Formula & System & Functional & ECN(Sc) & Average bond length of Sc [Å] & ECN(Hf) & Average bond length of Hf [Å] & ECN(Zr) & Average bond length of Zr [Å] \\
\hline
monoclinic Hf0.5Zr0.5O2, space group P21/c, doped with scandium (6.25% of cation sites) and containing 1.56% compensating oxygen vacancies & epitaxially strained to the (111) plane of the polar phase at +1% biaxial strain, in its own lowest-energy orientation, single Hf15Zr15Sc2O63 SQS & r2SCAN+rVV10 & 6.1 & 2.121 & 6.7 & 2.117 & 6.6 & 2.130 \\